At the hybrid DFT (HSE06) level, Cd(Ga) in beta-gallium oxide [C2/m] (charge 0, spin 1/2, on the Ga site with 6 O at a mean 2.00 Å, about C1 symmetry) shows a net spin on all the Cd atoms of 0.10 electrons, a net spin on all the Ga atoms of -0.02 electrons and a net spin on all the O atoms of 0.92 electrons.